First-principles data

We ran SevenNet-0 (machine-learned potential) on Hg_Zn in orthorhombic CrPd6Zn [Pmmm, #47] (1 in every 4 substituted) and found that its substitution energy is 0.88 eV.
We ran r2SCAN-L on Si substituting for Al in Nb2CuAl3 [R-3m] (1 in 12) (remark: doubtful: it includes the strain energy of another functional's geometry) and found that its substitution energy is 0.28 eV.
When Ir substituting for Co in Hf5Co2Pt [Fmmm] (1 in 8) is calculated with r²SCAN, the substitution energy is -1.44 eV.
When I_Te (site 2 of 6) in monoclinic CsSiTe3 [Cc, #9] (1 in every 24 substituted) is calculated with r2SCAN+D3(BJ) (remark: doubtful: it includes the strain energy of another functional's geometry), the substitution energy is 0.10 eV.
When As_S (next to 3 Cr and 1 Ni) in tetragonal Cr4NiGaS8 [I-4m2, #119] (1 in every 16 substituted) is calculated with PBEsol, the substitution energy is 1.23 eV.
We ran r²SCAN on Ti_Sc (site 2 of 2) in monoclinic Sc4In2AlN7 [C2/m, #12] (1 in every 8 substituted) and found that its substitution energy is 1.08 eV.
When Zn_Cd in orthorhombic Ca2CdBi2 [Cmc21, #36] (1 in every 6 substituted) is calculated with r²SCAN, the substitution energy is 0.14 eV.
We ran vdW-DF3-opt2 on Sb substituting for Si in Zr2Si [I4/mcm] (1 in 8) (remark: doubtful: it includes the strain energy of another functional's geometry) and found that its substitution energy is 0.67 eV.
We ran r2SCAN+rVV10 on Zn substituting for Ge (9-fold site) in Y5Ge3 [Fmmm] (1 in 12) and found that its substitution energy is 1.49 eV.
We ran HSE06 on Cd_Ca (site 2 of 3) in tetragonal SrCa6Mg2 [P4/mmm, #123] (1 in every 24 substituted) and found that its substitution energy is -0.32 eV.
When Se_Te (site 1 of 2) in orthorhombic ordered ZnS0.25Te0.75 [Amm2, #38] (1 in every 12 substituted) is calculated with r²SCAN, the substitution energy is -0.55 eV.
When Bi substituting for Pt in Pt [Fm-3m] (1 in 27) is calculated with HSE06 (remark: doubtful), the substitution energy is -0.35 eV.
When Cd_In in hexagonal Hf6PdIn2 [P-62m, #189] (1 in every 6 substituted) is calculated with HSE06, the substitution energy is 0.87 eV.
We ran SG4 on Ti_Zr (site 1 of 2) in rhombohedral Hf3Zr4TaN8 [R-3m, #166] (1 in every 8 substituted) and found that its substitution energy is 0.44 eV.
We ran r2SCAN+D3(BJ) on Bi_Ge (8-fold site) in orthorhombic La2ScRh4Ge3 [C222, #21] (1 in every 9 substituted) (remark: doubtful: it includes the strain energy of another functional's geometry) and found that its substitution energy is 0.51 eV.
We ran PBEsol on P_Te (8-fold site) in tetragonal Ni6GeTe2 [I4mm, #107] (1 in every 8 substituted) and found that its substitution energy is -1.13 eV.
When Na_Ti in baddeleyite-type TiO2 [P21/c, #14] (1 in every 8 substituted) is calculated with r2SCAN+D3(BJ), the substitution energy is 10.44 eV.
When P substituting for Se (site 2 of 3) in TiMoSe3Te [P3m1] (1 in 12) is calculated with rVV10, the substitution energy is 0.94 eV.
When Ni_W in monoclinic SrWO4 [C2/c, #15] (1 in every 4 substituted) is calculated with HSE06 (remark: doubtful: it includes the strain energy of another functional's geometry), the substitution energy is 11.42 eV.
We ran PBEsol on Hg_In (9-fold site) in monoclinic Sr2In3 [C2/m, #12] (1 in every 18 substituted) and found that its substitution energy is -0.15 eV.
We ran LAK on Ge substituting for As (6-fold site) in WAs2 [C2/m] (1 in 24) (remark: doubtful: it includes the strain energy of another functional's geometry) and found that its substitution energy is -0.10 eV.
When Mg_In (site 3 of 4) in monoclinic In4Al3As2Sb5 [Cm, #8] (1 in every 12 substituted) is calculated with r2SCAN+rVV10, the substitution energy is 0.08 eV.
When Li substituting for Cu (4-fold site) in Sr2AgCu3As4 [C222] (1 in 9) is calculated with PET-OMat-S (machine-learned potential), the substitution energy is -1.16 eV.
We ran PET-OMat-S (machine-learned potential) on Bi_Ge (site 1 of 2) in trigonal Pd2Ge [P31m, #157] (1 in every 9 substituted) and found that its substitution energy is 1.75 eV.
When Fe_V (9-fold site) in tetragonal V3Al [P4/mmm, #123] (1 in every 24 substituted) is calculated with r2SCAN+rVV10 (remark: doubtful), the substitution energy is -0.90 eV.
We ran SevenNet-0 (machine-learned potential) on Cd substituting for Ni in V3Ni [Pm-3n] (1 in 8) and found that its substitution energy is 2.35 eV.
When Ta_Zr in cubic ZrCrNi4 [F-43m, #216] (1 in every 4 substituted) is calculated with r²SCAN (remark: not the ground state), the substitution energy is 0.70 eV.
We ran r²SCAN on Zn substituting for Cd (site 4 of 7) in Cd7S6Se [P1] (1 in 14) and found that its substitution energy is -0.21 eV.
We ran r2SCAN+rVV10 on As_S (next to 1 Cu and 3 Ti) in rhombohedral Cu2CoTi3S8 [R-3m, #166] (1 in every 16 substituted) (remark: doubtful: it includes the strain energy of another functional's geometry) and found that its substitution energy is 2.04 eV.
We ran rev-vdW-DF2 on Ga_Ge in monoclinic Cu2CdGeSe2Te2 [C2, #5] (1 in every 4 substituted) (remark: doubtful: it includes the strain energy of another functional's geometry) and found that its substitution energy is -0.68 eV.
We ran r²SCAN on Zn_Al in trigonal Ti6Al2N [P-3m1, #164] (1 in every 6 substituted) and found that its substitution energy is 0.71 eV.
When Cd_Mg (site 2 of 2) in tetragonal Mg2ZrFeRh4 [P4/mmm, #123] (1 in every 8 substituted) is calculated with MACE-MPA-0 (machine-learned potential), the substitution energy is 0.71 eV.